Simulation summary

| compound | symmetry | system | method | result | observed |
|---|---|---|---|---|---|
| In3Ga2Al3N8 | Pm | - | SCAN | electron effective mass m* 0.19 m_0 | - |
| B2NP | P3m1 | - | DFT (PBE) | C13 55.38 GPa; C33 643.7 GPa; C44 166.8 GPa | - |
| cubic SrCaSn$_{2}$O$_{6}$ | Fm-3m, No. 225 | - | rigid-ion Morse (force field) | speed of sound (longitudinal, polycrystalline) 6.973 km/s; speed of sound (shear waves, polycrystal) 4.019 km/s; Debye temperature Θ$_{D}$ from the average sound velocity 562.0 K | - |
| tetragonal KMgBi | P4/nmm, No. 129 | - | PET-OMAD-S (machine-learned potential) | lowest optical phonon frequency at Γ (imaginary shown as negative) 51.27 cm⁻¹ | - |
| hexagonal WMo$_{3}$O$_{8}$ | P-6m2, No. 187 | uniaxial strain ε = +1% along [1-100] | rev-vdW-DF2 | volume 11.5 A^3/atom | - |
| monoclinic HfPtS$_{4}$ | P2/m, No. 10 | -1% (100) biaxial strain | optB86b-vdW | volume 20.1 A^3/atom | - |
| trigonal In$_{2}$PSb | P3m1, No. 156 | - | MACE-MPA-0 (machine-learned potential) | volume 31.2 A^3/atom | - |
| monoclinic Cs$_{2}$Mn$_{2}$O$_{3}$ | P2$_{1}$/c, No. 14 | - | PBE+U | largest local spin magnetic moment μ$_{spin}$ 4.540 μ_B | - |
| cubic Mg$_{3}$CTe | Pm-3m, No. 221 | -1.6% (001) biaxial strain | DFT (PBEsol) | strain energy 4.384 meV per atom; average in-plane normal stress (+ tensile, − compressive) -2.522 GPa | - |
| wurtzite CdTe | P63mc | - | revPBE+D3(BJ) | heat of formation -0.29 eV/atom | CdTe (F-43m): formation enthalpy = -23.5 kcal/mol, or -0.51 eV/atom (298 K) |
| hexagonal InAlS$_{3}$ | P6$_{3}$/mmc, No. 194 | - | r²SCAN+rVV10 | computed band gap 1.53 eV | - |
| hexagonal TaNbC$_{2}$ | P-6, No. 174 | -0.8% (0001) biaxial strain | DFT (PBEsol) | perpendicular strain ε$_{⊥}$ along the (0001) normal 0.648 % | - |
| trigonal Cd$_{4}$Hg$_{2}$SeS$_{5}$ | P3m1, No. 156 | +4.5% (11-20) biaxial strain | DFT (PBEsol) | perpendicular strain ε$_{⊥}$ along the (11-20) normal -4.271 % | - |
| WCoSi | Amm2 | +0.8% uniaxial strain along [010] | PET-OMAD-S (machine-learned potential) | strain energy 0.814 meV per atom; uniaxial stress (+ tensile, − compressive) 2.677 GPa | - |
| monoclinic Rb$_{2}$Cu$_{2}$Cl$_{3}$Br$_{3}$ | Cm, No. 8 | under uniaxial strain of +2% in the [100] direction, other dimensions fixed | DFT (PBEsol) | density of states within about 0.2 eV of the Fermi energy 0.692 states/eV per atom | - |
| diamond cubic Si | Fd-3m | - | PBE0 | computed band gap 2.02 eV | band gap = 1.1 eV (bulk) |